| compound | space group | case | theory | remark | ⁹¹Zr quadrupole coupling constant CQ [MHz] |
|---|---|---|---|---|---|
| monoclinic zirconium(IV) oxide | P2_1/c | Ir replacing Zr (Ir(Zr)), charge +1, spin 1, about C1 symmetry, nucleus: Zr with 7 O at 2.02 to 2.37 Å, 3.43 Å from the atom with the most spin | r²SCAN on HSE06 geometries | not checked against measurements; the ground state is unsure | -32.3 |